Computed values

hexagonal gallium nitride, vacancy–tin defect pair (V_Ga–Sn_Ga), q = -1, S = 1/2, approximately C1 symmetry
functional: PBEsol on HSE06 geometries
spin population summed over all Ga atoms: 0.01 electrons
spin population summed over all N atoms: 0.99 electrons
spin population summed over all Sn atoms: 0.00 electrons

IGZO (InGaZnO₄) (P2/m, no. 10), vacancy–silicon defect pair (V_Zn–Si_Ga), Ga/Zn order: rows, net charge: 0, spin: 1/2, symmetry: ~C1
functional: DD-PBE0 on HSE06 geometries
remark: this charge is never the stable one
spin population summed over all Ga atoms: -0.01 electrons
spin population summed over all In atoms: 0.00 electrons
spin population summed over all O atoms: 1.01 electrons
spin population summed over all Si atoms: 0.00 electrons
spin population summed over all Zn atoms: 0.01 electrons

monoclinic gallium oxide, vacancy–germanium defect pair (V_Ga–Ge_Ga), charge 0, spin 1, on the Ga site with 4 O at a mean 1.84 Å and the Ga site with 4 O at a mean 1.84 Å, about C2h symmetry
functional: PBEsol on HSE06 geometries
spin population summed over all Ga atoms: -0.03 electrons
spin population summed over all Ge atoms: 0.00 electrons
spin population summed over all O atoms: 2.03 electrons